Computed values

Calculations on Cu4Hg2Sn2Te7I in P1 (close pair) with r2SCAN+SOC (remark: doubtful: it includes the strain energy of another functional's geometry) yield an energy change ΔE on forming the pair from isolated defects of -0.175 eV.
With vdW-DF-cx, we obtain for a two-dimensional crystal of silicon monotelluride (SiTe) in C2 (1 layer) an E_vac − E_VBM of 4.29 eV.
Calculations on a neutral Sb vacancy (V(Sb)) (site 5 of 5) in BiSb5Se2Te7 in P3m1 (45-atom cell) with BEEF-vdW yield a theoretical largest gap near EF of 0.316 eV and a theoretical highest occupied to lowest unoccupied eigenvalue gap of 0.000 eV.
Calculations on NbRuAu in Cmcm with DFT (PBEsol) yield a DOS near EF (about ±0.4 eV) of 0.565 states/eV per atom.
Calculations on Sr2IrPt3Ge4 in C222 with DFT (PBEsol) yield a DOS near EF (about ±0.4 eV) of 0.445 states/eV per atom.
With DFT (PBEsol), we obtain for the Sr2TiO3F2 (100) surface in P4/nmm (7.5 Å film) a surface energy per unit area of 0.58 J m⁻².
Calculations on Sr2CoPtO6 in I4/m with r2SCAN meta-GGA (remark: doubtful: it relaxed to a cell whose proportions differ from the given one's by over 8%; without LO-TO splitting) yield a highest-frequency Γ mode without LO–TO splitting of 637 cm⁻¹.
Calculations on the (110) surface of Sr3In4Ge2 in C2/m (17.2 Å film) with r2SCAN+SOC yield a DOS near EF (about ±0.2 eV) of 0.169 states/eV per atom.